DFT results

We ran r2SCAN on In migration by the vacancy mechanism in rock-salt TaC [Fm-3m] (path: the lowest for long-range travel, on Ta's site, paired with a vacancy of Ta) (remark: a rival form or path lies close; not checked against measurements) and found that its migration volume (positive if pressure raises the barrier) is 7.8 Å3, its lowest slope of migration energy vs. tensile biaxial strain in the (001) plane among hop orientations is -400 meV/%, its dE_m/dε for in-plane biaxial strain, (001) plane (ε > 0 in tension, max. over orientations) is -201 meV/%, its minimum strain derivative of the migration barrier over orientations, uniaxial stress along [100] (tensile strain positive) is -170 meV/% and its max. dE_m/dε over orientations (uniaxial stress ∥ [100], tensile ε > 0) is -1 meV/%.
When interstitial Cl (Cl$_{\mathrm{i}}$) diffusion in ZrSiO$_4$ [I4$_1$/amd] (path: the lowest for long-range travel along one line, charge +1) is calculated with r2SCAN (remark: a rival form or path lies close; not checked against measurements), the migration volume (positive if pressure raises the barrier) is 3.6 Å3, the strain derivative of the migration barrier for biaxial strain in the (001) plane (tensile positive) is -121 meV/%, the minimum strain derivative of the migration barrier over orientations, uniaxial stress along [100] (tensile strain positive) is -184 meV/% and the max. dE_m/dε over orientations (uniaxial stress ∥ [100], tensile ε > 0) is 68 meV/%.
We ran r2SCAN on interstitial C (C$_{\mathrm{i}}$) diffusion in Si$_2$N$_2$O [Cmc2$_1$] (path: the lowest for long-range travel, charge 0) (remark: a rival form or path lies close; not checked against measurements) and found that its migration volume (positive if pressure raises the barrier) is 3.6 Å3, its strain derivative of the migration barrier for biaxial strain in the (001) plane (tensile positive) is -25 meV/% and its strain sensitivity of the diffusion (migration) barrier, ∂E$_m$/∂ε, uniaxial stress along [100], tension positive is 1 meV/%.
We ran HSE06 on Pt migration by the interstitial mechanism in θ-Al2O3 [C2/m] (path: the lowest for long-range travel along one line, charge +2) (remark: a rival form or path lies close; not checked against measurements) and found that its migration volume (positive if pressure raises the barrier) is -2.6 Å3, its strain derivative of the migration barrier for biaxial strain in the (001) plane (tensile positive) is 114 meV/% and its strain sensitivity of the diffusion (migration) barrier, ∂E$_m$/∂ε, uniaxial stress along [100], tension positive is -125 meV/%.
We ran r2SCAN on migration of the Pt$_{\mathrm{Ag}}$–v$_{\mathrm{Ag}}$ pair in fcc Ag (path: the lowest for long-range travel) (remark: a rival form or path lies close; the same calculation in PBEsol missed its lab check) and found that its migration volume (positive if pressure raises the barrier) is 3.5 Å3, its lowest slope of migration energy vs. tensile biaxial strain in the (111) plane among hop orientations is -31 meV/%, its dE_m/dε for in-plane biaxial strain, (111) plane (ε > 0 in tension, max. over orientations) is -17 meV/%, its minimum strain derivative of the migration barrier over orientations, uniaxial stress along [100] (tensile strain positive) is -65 meV/% and its max. dE_m/dε over orientations (uniaxial stress ∥ [100], tensile ε > 0) is 27 meV/%.
When interstitial S (S$_{\mathrm{i}}$) diffusion in wurtzite ZnO (path: the lowest for long-range travel within one plane, charge +2) is calculated with HSE06 (remark: a rival form or path lies close; not checked against measurements), the migration volume (positive if pressure raises the barrier) is -6.3 Å3, the strain derivative of the migration barrier for biaxial strain in the (001) plane (tensile positive) is 94 meV/%, the minimum strain derivative of the migration barrier over orientations, uniaxial stress along [100] (tensile strain positive) is 12 meV/% and the max. dE_m/dε over orientations (uniaxial stress ∥ [100], tensile ε > 0) is 34 meV/%.